orthorhombic SmRhO3 (Pnma)
functional: mBEEF
maximum atom-resolved spin moment: 5.048 μ_B

monoclinic Sr5Ca3Si4 (Pm), neutral vacant Sr site (Va_Sr) (site 1 of 5), calculated in a cell of 24 atoms
functional: r2SCAN+D3(BJ)-ATM
remark: doubtful: differences from other cells or methods may come from unequal k-meshes, smearings or other settings
maximum atom-resolved spin moment: 0.384 μ_B

MnTiVS4 (Cm), (010) surface, 4.9 Å film
functional: DFT-r2SCAN
maximum atom-resolved spin moment: 4.251 μ_B

rhombohedral GdCuO2 (R-3m), (11-20) surface, film thickness 3.6 Å
functional: HISS
maximum atom-resolved spin moment: 6.882 μ_B

trigonal RbMgCrF6 (P312)
functional: mBEEF
maximum atom-resolved spin moment: 2.906 μ_B

monoclinic NaLaCoWO6 (P2_1/m)
functional: SOGGA
maximum atom-resolved spin moment: 2.557 μ_B

LaVO3 (Pnma)
functional: CAM-B3LYP
remark: not the ground state
maximum atom-resolved spin moment: 1.641 μ_B
measured: ordered moment = 1.2 μB (for V)

orthorhombic Sr3VN3 (Cmcm), neutral vacant N site (Va_N) (site 1 of 2), calculated in a cell of 28 atoms
functional: DFT-HSE06
remark: doubtful: differences from other cells or methods may come from unequal k-meshes, smearings or other settings
maximum atom-resolved spin moment: 1.059 μ_B